Computed values

Calculations on [Zr(CO3)(OH)2(H2O)3] in aqueous solution (pentagonal bipyramidal, singlet, ligand bound by 2 O; ligand, in any protonation state: carbonate) with B3LYP-D4/C-PCM with no outer waters yield a min. Zr–O bond length (ligand O) of 2.179 Å, a longest bond length from Zr to the ligand's O of 2.185 Å, a shortest Zr–O(hydroxide) distance of 1.987 Å, a longest Zr–O(hydroxide) bond length of 2.022 Å, a shortest zirconium–water bond length of 2.327 Å and a greatest zirconium–oxygen bond length to an aqua ligand of 2.335 Å.